First-principles data

r²SCAN ΔSCF on r²SCAN+rVV10 geometries gives a surface Al atom (bonded to 5 O; 1.5 Å below the adsorbate-free surface's top heavy atom) beside intact adsorbed SiHCl3 on clean α-Al2O3(0001) (adsorbate coverage of 0.73 per nm²) (remark: its lab check passed, but had no case like this; at best metastable, as a reacted form is lower; a bond of the surface opens) a core-level Al 2p3/2 binding-energy shift (relative to the substrate's own line) of 0.22 eV, an initial-state part of the Al 2p3/2 shift (relative to the substrate's own line) of 0.09 eV and a final-state (screening) part of the Al 2p3/2 shift (relative to the substrate's own line) of 0.13 eV.